Simulation summary

cubic NiAl (space group Pm-3m), vacancy-assisted vanadium migration, on Ni's site, paired with a vacancy of Ni, rich limits set by the pure elements or spontaneous vacancies, ignoring other compounds by DFT (r2SCAN) (remark: this method missed its lab check; an upper bound; diffusion in real samples may be far faster) => diffusion activation energy at the equilibrium vacancy concentration under Ni-rich conditions 3.84 eV, diffusion activation energy at the equilibrium vacancy concentration under Al-rich conditions 2.78 eV
hexagonal MoP (space group P-6m2), vacancy-assisted Fe migration, on Mo's site, paired with a vacancy of Mo, rich limits set by the pure elements or spontaneous vacancies, ignoring other compounds by PBEsol on r2SCAN geometries (remark: the same calculation in r2SCAN missed its lab check; diffusion in real samples may be far faster) => diffusion activation energy at the equilibrium vacancy concentration under Mo-rich conditions 6.26 eV, diffusion activation energy at the equilibrium vacancy concentration under P-rich conditions 4.74 eV